Calculated properties

According to DFT-r2SCAN, Rb₄SnPb₃Br₁₂ (I4/m, #87) has a mh* (harmonic average over directions) of 0.232 m_0.
According to DFT-r2SCAN, Ca₂ScAgS₄ (P2/m, #10) (+1.2% uniaxial strain along [100]) has a mh* (harmonic average over directions) of 0.607 m_0, an energy relative to the unstrained structure of 0.869 meV atom⁻¹ and a uniaxial tensile stress (negative in compression) of 1.177 GPa.
At the rVV10 level, C₂I₄O₂Pt₂ (C2/c, #15) (+1.6% biaxial strain in the (010) plane, other dimensions held) (remark: doubtful) shows a mh* (harmonic average over directions) of 2.092 m_0.
At the AM05 level, CuAg₃Hg₂Si₂S₈ (P1, #1) shows a mh* (harmonic average over directions) of 0.744 m_0.
According to TASK, In₃GaAl₂As₆ (Cm, #8) (+2.4% biaxial strain in the (001) plane) has a mh* (harmonic average over directions) of 0.193 m_0 and a median of the optical transition energies of 4.846 eV.
At the PBEsol+D3 level, wurtzite copper(I) hydride (+2.4% biaxial strain in the (0001) plane) shows a mh* (harmonic average over directions) of 0.423 m_0.
At the optB88-vdW level, C4H5BrN2O (P-1) shows a mh* (harmonic average over directions) of 3.235 m_0.
At the DFT-PBEsol level, BeCdHgTe3 (P3m1) shows a mh* (harmonic average over directions) of 0.125 m_0, a Hill shear modulus of 17.23 GPa, an E_VRH of 45.88 GPa, a second-order elastic constant C11 of 66.66 GPa and a second-order elastic constant C12 of 31.86 GPa.
At the DFT-r2SCAN level, Bi₂CuAgO₄ (P6̄m2, #187) (on the lattice of Y2CuAgO4) shows a mh* (harmonic average over directions) of 1.267 m_0.
At the DFT-PBEsol level, Si₃Ge₄ (C2/m, #12) (at 2 GPa) shows a mh* (harmonic average over directions) of 0.141 m_0.
According to GLLB-SC, C₆H₆N₂O₄S (Cc, #9) (+1.5% shear strain between [001] and [010]) (remark: doubtful) has a mh* (harmonic average over directions) of 3.271 m_0.
At the mBJ level, M'-lutetium tantalate (+2% biaxial strain in the (100) plane, other dimensions held) (remark: doubtful) shows a mh* (harmonic average over directions) of 2.490 m_0.
At the DFT-HSE06 level, double perovskite MgLa₂GeO₆ (-1% biaxial strain in the (0001) plane) (remark: doubtful) shows a mh* (harmonic average over directions) of 1.660 m_0.
At the DFT (LDA) level, C₂H₃N (MeCN) (Cmc2₁, #36) (at 3 GPa) shows a mh* (harmonic average over directions) of 1.458 m_0.
According to r2SCAN+D3(BJ), C6F4I2 (P21/c) (+2% biaxial strain in the (001) plane) has a mh* (harmonic average over directions) of 1.833 m_0.
According to BEEF-vdW, Sr₂SeI₂ (R3̄m, #166) has a mh* (harmonic average over directions) of 1.008 m_0, a Hill shear modulus of 7.55 GPa, an E_VRH of 19.20 GPa, a second-order elastic constant C11 of 35.52 GPa and a second-order elastic constant C12 of 9.25 GPa.
According to TASK, C₁₀H₄F₂O₂S (Pnma, #62) (at 1.5 GPa) has a mh* (harmonic average over directions) of 7.918 m_0.
According to r2SCAN+rVV10, C₃H₆CrN₂O₆ (P2₁/m, #11) (-0.75% biaxial strain in the (001) plane) (remark: doubtful) has a mh* (harmonic average over directions) of 5.070 m_0.
According to DFT-PBEsol, Al3Sc2In2N7 (I4/mmm) (-1.5% biaxial strain in the (001) plane) has a mh* (harmonic average over directions) of 0.496 m_0, an energy relative to the unstrained structure of 6.015 meV atom⁻¹ and an average of the two in-plane principal stresses (tension taken as positive) of -6.142 GPa.
At the r2SCAN+D4 level, CO₂ (carbon dioxide) (P4₂/mnm, #136) (remark: doubtful) shows a mh* (harmonic average over directions) of 3.058 m_0.
At the DFT (LDA) level, CoI3 (C2/m) (-0.8% uniaxial strain along [010]) shows a mh* (harmonic average over directions) of 1.249 m_0, an energy relative to the unstrained structure of 0.393 meV atom⁻¹ and a uniaxial tensile stress (negative in compression) of -0.576 GPa.
At the DFT-PBEsol level, Ba2GaO3Br (P4/nmm) (at 3 GPa) shows a mh* (harmonic average over directions) of 1.988 m_0.
According to r2SCAN+rVV10, Sn₂CdBr₆ (P3̄1m, #162) has a mh* (harmonic average over directions) of 0.743 m_0.
According to WC, KMg₄As₃ (R3̄m, #166) has a mh* (harmonic average over directions) of 0.281 m_0.